Simulation summary

H/Si(111), coverage 11.7 H nm⁻², adsorbed on the clean 2×2 adatom/rest-atom reconstruction, surface unit cell of 1.53 nm²; r2SCAN+rVV10 (remark: a rebuilt layer, which a real surface needn't reach; from a provisional projection); baseline mean ICOHP per surviving Si–Si back bond, prior to modification, surface Si that goes on to bond 1 added H -5.18 eV; back-bond strength as mean ICOHP after modification, intact Si–Si bonds of surface Si bonded to 1 added H -5.56 eV